* the reaction SiClCH3* → SiCH3* + Cl* on Cu(111): harmonic transition-state theory on rev-vdW-DF2 (remark: this method missed its lab check on barriers) log10 of the forward rate coefficient in s⁻¹ at 200 °C 9.4, log10 of the forward rate coefficient in s⁻¹ at 300 °C 10.0, log10 of the forward rate coefficient in s⁻¹ at 400 °C 10.3, log10 of the reverse rate constant in s⁻¹ at 300 °C, per site at unit coverages 9.6
* reaction MoH2(Cp)* → MoH2* + (Cp)* on Mo(321): harmonic transition-state theory on RPBE//rev-vdW-DF2 (remark: the barrier may be far too high, as the path may not begin at the reactant's lowest pose; DFT didn't follow the whole path) log10 of the forward rate coefficient in s⁻¹ at 200 °C 1.3, log10 of the forward rate coefficient in s⁻¹ at 300 °C 3.6, log10 of the forward rate coefficient in s⁻¹ at 400 °C 5.3, log10 of the reverse rate constant in s⁻¹ at 300 °C, per site at unit coverages -2.7
* ring-opening step cyclo[CCCHCHCHCH]* -> CCHCHCHCHC* on the Ru(0001) surface: harmonic transition-state theory on RPBE//rev-vdW-DF2 log10 of the forward rate coefficient in s⁻¹ at 200 °C 4.9, log10 of the forward rate coefficient in s⁻¹ at 300 °C 6.4, log10 of the forward rate coefficient in s⁻¹ at 400 °C 7.4, log10 of the reverse rate coefficient in s⁻¹ at 300 °C 3.8
* reaction Al(acac)I* → Al(acac)* + I* on Al-terminated θ-CuAl2(001), acac: acetylacetonate: harmonic transition-state theory on optB88-vdW//rev-vdW-DF2 (remark: the same calculation in rev-vdW-DF2 missed its lab check on barriers; the surface itself rearranges) log10 of the forward rate coefficient in s⁻¹ at 200 °C 5.3, log10 of the forward rate coefficient in s⁻¹ at 300 °C 6.7, log10 of the forward rate coefficient in s⁻¹ at 400 °C 7.6, log10 of the reverse rate constant in s⁻¹ at 300 °C, per site at unit coverages 11.8
* fragmentation of adsorbed Ta(CH3)3Cl into Ta(CH3)2Cl and CH3 adspecies on Al-terminated Al3Ta(110): harmonic transition-state theory on r2SCAN+rVV10//rev-vdW-DF2 (remark: the same calculation in rev-vdW-DF2 missed its lab check on barriers) log10 of the forward rate coefficient in s⁻¹ at 200 °C 6.3, log10 of the forward rate coefficient in s⁻¹ at 300 °C 7.7, log10 of the forward rate coefficient in s⁻¹ at 400 °C 8.6, log10 of the reverse rate constant in s⁻¹ at 300 °C, per site at unit coverages 8.5
* loss of one Cl atom from adsorbed RhCl(CO)2 to the Rh(111) surface, leaving Rh(CO)2* and Cl*, at a boron precoverage of 23.8 atoms per nm², slab cell with a surface area of 1.01 nm²: harmonic transition-state theory on r2SCAN+rVV10//rev-vdW-DF2 (remark: the same calculation in rev-vdW-DF2 missed its lab check on clean surfaces' barriers; the surface itself rearranges; an adsorbed state may be short-lived; it may split as it lands; the layer has a lower arrangement that the search missed; the barrier may be too high, as the path starts above the reactants' lowest state; the saddle has no imaginary mode on a rigid slab; the layer rearranges into a lower form than its reference; the slab's lower magnetic state isn't used; may be too fast, as any rise to the separated fragments isn't counted) log10 of the forward rate coefficient in s⁻¹ at 200 °C 7.7, log10 of the forward rate coefficient in s⁻¹ at 300 °C 8.6, log10 of the forward rate coefficient in s⁻¹ at 400 °C 9.1
* decomposition of surface-bound N(CH3)2 to CH3NCH2* and H* on Ru/Si-terminated CsCl-type RuSi (110): harmonic transition-state theory on r2SCAN+rVV10//rev-vdW-DF2 (remark: the same calculation in rev-vdW-DF2 missed its lab check on barriers) log10 of the forward rate coefficient in s⁻¹ at 200 °C 6.5, log10 of the forward rate coefficient in s⁻¹ at 300 °C 7.6, log10 of the forward rate coefficient in s⁻¹ at 400 °C 8.3, log10 of the reverse rate constant in s⁻¹ at 300 °C, per site at unit coverages 7.8
* fragmentation of adsorbed CHNCH into HCN and CH adspecies on Si-terminated CoSi2(111): harmonic transition-state theory on optB88-vdW//rev-vdW-DF2 (remark: the same calculation in rev-vdW-DF2 missed its lab check on barriers) log10 of the forward rate coefficient in s⁻¹ at 200 °C 1.8, log10 of the forward rate coefficient in s⁻¹ at 300 °C 3.7, log10 of the forward rate coefficient in s⁻¹ at 400 °C 5.1, log10 of the reverse rate constant in s⁻¹ at 300 °C, per site at unit coverages 7.3
* dissociation of adsorbed BCl into adsorbed B and Cl on Ir(111): harmonic transition-state theory on optB88-vdW//rev-vdW-DF2 (remark: the same calculation in rev-vdW-DF2 missed its lab check on barriers) log10 of the forward rate coefficient in s⁻¹ at 200 °C -1.4, log10 of the forward rate coefficient in s⁻¹ at 300 °C 1.0, log10 of the forward rate coefficient in s⁻¹ at 400 °C 2.7, log10 of the reverse rate constant in s⁻¹ at 300 °C, per site at unit coverages 7.7
* SiBr3Cl* → SiBr3* + Cl* on the Si-terminated C54-TiSi2(111) surface: harmonic transition-state theory on r2SCAN+rVV10//rev-vdW-DF2 (remark: the same calculation in rev-vdW-DF2 missed its lab check on barriers) log10 of the forward rate coefficient in s⁻¹ at 200 °C 5.5, log10 of the forward rate coefficient in s⁻¹ at 300 °C 6.7, log10 of the forward rate coefficient in s⁻¹ at 400 °C 7.6, log10 of the reverse rate constant in s⁻¹ at 300 °C, per site at unit coverages -0.3, log10 of the reaction probability per gas-surface collision at 300 °C -6.5
* reaction Al(C2H5)2(EtCp)* → Al(C2H5)2* + (EtCp)* on Al/Ir-terminated IrAl(110): harmonic transition-state theory on r2SCAN+rVV10//rev-vdW-DF2 (remark: the same calculation in rev-vdW-DF2 missed its lab check on barriers) log10 of the forward rate coefficient in s⁻¹ at 200 °C 4.7, log10 of the forward rate coefficient in s⁻¹ at 300 °C 6.2, log10 of the forward rate coefficient in s⁻¹ at 400 °C 7.3, log10 of the reverse rate constant in s⁻¹ at 300 °C, per site at unit coverages 6.8, log10 of the reaction probability per gas-surface collision at 300 °C 0.0
* elementary step Al(N(CH3)2)Cl2* ⟶ AlCl2* + N(CH3)2* on Al/Rh-terminated RhAl(110): harmonic transition-state theory on rev-vdW-DF2 (remark: this method missed its lab check on barriers) log10 of the forward rate coefficient in s⁻¹ at 200 °C 5.6, log10 of the forward rate coefficient in s⁻¹ at 300 °C 6.9, log10 of the forward rate coefficient in s⁻¹ at 400 °C 7.8, log10 of the reverse rate constant in s⁻¹ at 300 °C, per site at unit coverages 9.7, log10 of the reaction probability per gas-surface collision at 300 °C 0.0
* the reaction MoO2Br2* + Si* → MoO2Br* + SiBr* on Si-terminated tetragonal MoSi2(112) precovered with 12.1 O per nm², 1.24 nm² cell: harmonic transition-state theory on optB88-vdW//rev-vdW-DF2 (remark: the same calculation in rev-vdW-DF2 missed its lab check on clean surfaces' barriers; the surface itself rearranges; the layer rearranges into a higher form than its reference, and a lower one may exist; it may split as it lands; the layer has a lower arrangement that the search missed; the barrier may be too high, as the path starts above the reactants' lowest state; the saddle has no imaginary mode on a rigid slab; may include a further rebuilding of the surface) log10 k_fwd (s⁻¹ per site, unit coverages) at 200 °C -19.8, log10 k_fwd (s⁻¹ per site, unit coverages) at 300 °C -14.5, log10 k_fwd (s⁻¹ per site, unit coverages) at 400 °C -10.8
* reaction Co(tmeda)Cl2* → Co(CH3N(CH2)CH2CH2N(CH3)CH3)Cl2* + H* on Co/Si-terminated CoSi(100), tmeda: tetramethylethylenediamine: harmonic transition-state theory on rev-vdW-DF2 (remark: this method missed its lab check on barriers; the barrier may be far too high, as the path may not begin at the reactant's lowest pose) log10 of the forward rate coefficient in s⁻¹ at 200 °C 2.5, log10 of the forward rate coefficient in s⁻¹ at 300 °C 4.5, log10 of the forward rate coefficient in s⁻¹ at 400 °C 6.0, log10 of the reverse rate constant in s⁻¹ at 300 °C, per site at unit coverages 7.2, log10 of the reaction probability per gas-surface collision at 300 °C 0.0
* *TaNBr3 + *H → *TaNBr2 + *HBr step over N-terminated ε-phase TaN(10-11): harmonic transition-state theory on r2SCAN+rVV10//rev-vdW-DF2 (remark: the same calculation in rev-vdW-DF2 missed its lab check on barriers; only an estimate, as no saddle converged) log10 k_fwd (s⁻¹ per site, unit coverages) at 200 °C -12.3, log10 k_fwd (s⁻¹ per site, unit coverages) at 300 °C -7.7, log10 k_fwd (s⁻¹ per site, unit coverages) at 400 °C -4.5, log10 of the reverse rate constant in s⁻¹ at 300 °C, per site at unit coverages 10.4
* dissociation step *CNH2 → *NH2 + *C on the (0001) facet of Co: harmonic transition-state theory on r2SCAN+rVV10//rev-vdW-DF2 (remark: the same calculation in rev-vdW-DF2 missed its lab check on barriers) log10 of the forward rate coefficient in s⁻¹ at 200 °C -6.3, log10 of the forward rate coefficient in s⁻¹ at 300 °C -3.1, log10 of the forward rate coefficient in s⁻¹ at 400 °C -0.8, log10 of the reverse rate constant in s⁻¹ at 300 °C, per site at unit coverages 2.0
* surface step C2H2* + O* → CHC* + OH* on the (111) face of nickel: harmonic transition-state theory on RPBE//rev-vdW-DF2 log10 k_fwd (s⁻¹ per site, unit coverages) at 200 °C -2.3, log10 k_fwd (s⁻¹ per site, unit coverages) at 300 °C 0.5, log10 k_fwd (s⁻¹ per site, unit coverages) at 400 °C 2.5, log10 of the reverse rate constant in s⁻¹ at 300 °C, per site at unit coverages 5.0
* the reaction CH3NH2* → CH2NH2* + H* on Si-terminated TaSi2(10-12): harmonic transition-state theory on rev-vdW-DF2 (remark: this method missed its lab check on barriers) log10 of the forward rate coefficient in s⁻¹ at 200 °C -0.4, log10 of the forward rate coefficient in s⁻¹ at 300 °C 1.8, log10 of the forward rate coefficient in s⁻¹ at 400 °C 3.4, log10 of the reverse rate constant in s⁻¹ at 300 °C, per site at unit coverages -0.8, log10 of the reaction probability per gas-surface collision at 300 °C -6.7
* reaction Ni(EtCp)* → Ni* + (EtCp)* on Al/Ni-terminated NiAl(110): harmonic transition-state theory on rev-vdW-DF2 (remark: this method missed its lab check on barriers) log10 of the forward rate coefficient in s⁻¹ at 200 °C -5.3, log10 of the forward rate coefficient in s⁻¹ at 300 °C -2.1, log10 of the forward rate coefficient in s⁻¹ at 400 °C 0.2, log10 of the reverse rate constant in s⁻¹ at 300 °C, per site at unit coverages 10.4
* dissociation of adsorbed CH3CH2CH2N(CH3)CH3 into adsorbed CH3CHCH2N(CH3)CH3 and H on the Ni/Si-terminated NiSi(111) surface: harmonic transition-state theory on optB88-vdW//rev-vdW-DF2 (remark: the same calculation in rev-vdW-DF2 missed its lab check on barriers) log10 of the forward rate coefficient in s⁻¹ at 200 °C -0.6, log10 of the forward rate coefficient in s⁻¹ at 300 °C 1.6, log10 of the forward rate coefficient in s⁻¹ at 400 °C 3.2, log10 of the reverse rate constant in s⁻¹ at 300 °C, per site at unit coverages -3.2, log10 of the reaction probability per gas-surface collision at 300 °C -4.1
* loss of one Cl atom from adsorbed SiHCl to the surface, forming SiH* and Cl*, on Si-terminated Mo3Si(110): harmonic transition-state theory on RPBE//rev-vdW-DF2 log10 of the forward rate coefficient in s⁻¹ at 200 °C 6.1, log10 of the forward rate coefficient in s⁻¹ at 300 °C 7.3, log10 of the forward rate coefficient in s⁻¹ at 400 °C 8.1, log10 of the reverse rate constant in s⁻¹ at 300 °C, per site at unit coverages 9.1
* decomposition of adsorbed CH3N to adsorbed CH3 and adsorbed N on silicon-terminated HfSi(210) (indexed with b < c < a): harmonic transition-state theory on r2SCAN+rVV10//rev-vdW-DF2 (remark: the same calculation in rev-vdW-DF2 missed its lab check on barriers) log10 of the forward rate coefficient in s⁻¹ at 200 °C -4.7, log10 of the forward rate coefficient in s⁻¹ at 300 °C -1.5, log10 of the forward rate coefficient in s⁻¹ at 400 °C 0.7, log10 of the reverse rate constant in s⁻¹ at 300 °C, per site at unit coverages 0.0